Calculated properties

At the MACE-MPA-0 (machine-learned potential) level, In3AuCo (P3m1) shows a shear modulus (VRH average) of 34.06 GPa, a Young's modulus (Voigt–Reuss–Hill average) of 90.25 GPa, a C11 of 124.7 GPa, a C12 of 67.18 GPa, a C13 of 57.37 GPa and a C33 of 162.4 GPa. According to MACE-MPA-0 (machine-learned potential), BiMnCaBr (Pmm2) (remark: not the ground state; doubtful: it relaxed to a cell whose proportions differ from the given one's by over 8%) has a shear modulus (VRH average) of 12.90 GPa, a Young's modulus (Voigt–Reuss–Hill average) of 34.06 GPa, a Poisson's ratio (Voigt–Reuss–Hill average) of 0.320, a vL (polycrystal) of 3.031 km s⁻¹, a speed of sound (shear waves, polycrystal) of 1.561 km s⁻¹ and an elastic-constant Debye temperature TD of 167.3 K. According to PET-OMat-S (machine-learned potential), Ru2GeSi (P4/mmm) has a shear modulus (VRH average) of 95.28 GPa, a Young's modulus (Voigt–Reuss–Hill average) of 250.7 GPa, a C11 of 439.7 GPa, a C12 of 117.4 GPa, a C13 of 126.1 GPa and a C33 of 418.5 GPa. At the PBEsol level, ZrGe3O8 (Cmmm) shows a shear modulus (VRH average) of 114.4 GPa, a Young's modulus (Voigt–Reuss–Hill average) of 292.4 GPa, a Poisson's ratio (Voigt–Reuss–Hill average) of 0.278, a vL (polycrystal) of 7.944 km s⁻¹ and a speed of sound (shear waves, polycrystal) of 4.409 km s⁻¹. At the PET-OMat-S (machine-learned potential) level, SrBaSbCl (P4/mmm) (keeping the BaSrAsCl lattice) shows a shear modulus (VRH average) of 18.78 GPa, a Young's modulus (Voigt–Reuss–Hill average) of 49.07 GPa, a C11 of 67.83 GPa, a C12 of 44.64 GPa, a C13 of 9.49 GPa and a C33 of 118.7 GPa. According to PET-OMat-S (machine-learned potential), TiPdNi2Si4 (Pm) has a shear modulus (VRH average) of 48.21 GPa and a Young's modulus (Voigt–Reuss–Hill average) of 129.5 GPa. At the PBEsol level, indium oxide (R-3) shows a shear modulus (VRH average) of 59.83 GPa, a Young's modulus (Voigt–Reuss–Hill average) of 155.7 GPa, a C11 of 265.7 GPa, a C12 of 119.6 GPa and a C13 of 73.51 GPa. In experiments on In2O3 (phase not stated), the Young's modulus is 160.03 GPa (film, 298 K, crystallised by plasma bombardment at -800 V bias, on glass, 30 nm indentation depth, nanoindentation). At the SevenNet-l3i5+D3(BJ) (machine-learned potential) level, Zn2Mg3O5 (R-3m) shows a shear modulus (VRH average) of 86.09 GPa, a Young's modulus (Voigt–Reuss–Hill average) of 219.2 GPa, a C11 of 286.1 GPa, a C12 of 99.78 GPa, a C13 of 95.62 GPa and a C33 of 293.5 GPa.